Simulation summary

At the HISS level, GeS2 [I-42d] (+1.2% biaxial strain in the (110) plane) (remark: without LO-TO splitting) shows a highest zone-center phonon frequency of 427 cm⁻¹.
According to MACE-MPA-0 (machine-learned potential), SrCu4P2 [R-3m] (remark: without LO-TO splitting) has a highest zone-center phonon frequency of 260 cm⁻¹.
At the r²SCAN level, Cu2Te2S [C2/m] (remark: without LO-TO splitting) shows a highest zone-center phonon frequency of 282 cm⁻¹.
At the LDA level, Ni3Sn [P63/mmc] (biaxially strained by +1.6% in the (10-10) plane) (remark: without LO-TO splitting) shows a highest zone-center phonon frequency of 270 cm⁻¹.
At the MACE-MPA-0+D3(BJ) (machine-learned potential) level, In3Ga4P6As [R3m] ((0001)-plane biaxial strain: +3%, cell clamped out of plane) (remark: without LO-TO splitting) shows a highest zone-center phonon frequency of 345 cm⁻¹.
According to PBEsol, LaYRu2Co2B4 [C222] (uniaxial strain ε = +0.75% along [100]) (remark: without LO-TO splitting) has a highest zone-center phonon frequency of 720 cm⁻¹.
According to HSE06, BaMg4Sn2Si [P4/mmm] (in the BaMg4Ge2Si lattice) (remark: without LO-TO splitting) has a highest zone-center phonon frequency of 335 cm⁻¹.
At the HSE06 level, K2AlInTe4 [I-42m] (remark: without LO-TO splitting) shows a highest zone-center phonon frequency of 309 cm⁻¹.
According to rev-vdW-DF2, GaAlO3 [R3m] (at p = 1.5 GPa) (remark: without LO-TO splitting) has a highest zone-center phonon frequency of 751 cm⁻¹.
At the HSE06 level, BaInGa3 [I-4m2] (remark: without LO-TO splitting) shows a highest zone-center phonon frequency of 208 cm⁻¹.
At the PBEsol level, HfNb3PdIn [P1] (remark: without LO-TO splitting) shows a highest zone-center phonon frequency of 228 cm⁻¹.
According to PBEsol, Sc3FeO [Pm-3m] (biaxially strained by -0.5% in the (111) plane) (remark: without LO-TO splitting) has a highest zone-center phonon frequency of 503 cm⁻¹.
According to MACE-MPA-0 (machine-learned potential), In5P2AsBi2 [R3m] (in the In5P2AsSb2 lattice) (remark: without LO-TO splitting) has a highest zone-center phonon frequency of 320 cm⁻¹.
According to PET-OMAD-S (machine-learned potential), LaFe2Ge2 [I4/mmm] (remark: without LO-TO splitting) has a highest zone-center phonon frequency of 301 cm⁻¹.
According to r²SCAN, Cu2ZnSiS2Te2 [C2] (biaxially strained by +0.75% in the (001) plane) (remark: without LO-TO splitting) has a highest zone-center phonon frequency of 452 cm⁻¹.
According to HSE06, MgTiPtZn [F-43m] (remark: without LO-TO splitting) has a highest zone-center phonon frequency of 300 cm⁻¹.